Simulation summary

[PBE0@PBE] Al3As2Sb [P3m1, No. 156], +1% biaxial strain parallel to (0001): computed VBM–CBM gap = 1.64 eV
[LAK] CaMgAsI [Pmm2, No. 25], +0.5% biaxial strain parallel to (001): computed VBM–CBM gap = 1.71 eV
[HSE06@PBE] TaIrS4 [Pmn21] (remark: doubtful: the step to a band edge, which was taken from another method's bands, may not hold here): computed VBM–CBM gap = 1.04 eV
[PBEsol] PdPt2Ni2 [Imm2, No. 44]: volume per atom = 13.3 Å^3/atom
[MACE-MPA-0 (machine-learned potential)] MnFeIn4O8 [F-43m, No. 216] (remark: not the ground state): volume per atom = 13.7 Å^3/atom
[PBE] orthorhombic barium iodide [Pnma, No. 62] (remark: without LO-TO splitting): highest-frequency Γ mode without LO–TO splitting = 99 cm⁻¹
[PBE] Hf2Se3S, freestanding sheet, uniaxial strain of -0.8% parallel to the shortest primitive vector: effective mass of electrons = 0.34 m₀
[PBEsol] cubic LAO, -2% biaxial strain parallel to (111): lowest ω_opt(Γ) (< 0 if imaginary) = 150.0 cm⁻¹
[PBE] Co2NiPAs2 [Cmc21, No. 36]: maximum atom-resolved spin moment = 0.000 μ_B
[PBE] Rb2Na2Se3S3 [Cm]: lowest ω_opt(Γ) (< 0 if imaginary) = -34.42 cm⁻¹
[PET-OMAD-S+D3(BJ) (machine-learned potential)] WMoS4 [P-6m2], +0.5% uniaxial strain along [0001]: energy relative to the unstrained structure = 0.118 meV per atom, axial stress under uniaxial loading (tensile positive) = 0.463 GPa
[PBE] MgI2O6 [P21], +6.75% shear strain between [010] and [001] (remark: doubtful: the k-points may have missed a band edge, or a crossing of bands): effective mass of electrons = 2.23 m₀